First-principles data

At the PBE0-D3(BJ) level, gaseous [Zn(NiPr2)2]2 shows a smallest Zn-N interatomic distance, central atom to ligand of 1.852 Å, a longest Zn–N distance from central atom to ligand of 2.090 Å, an IAO net atomic charge on the central zinc atom of 1.34 e, a net atomic charge of the central zinc atom by Bader partitioning of 1.12 e and a distance between the two central atoms of 2.823 Å.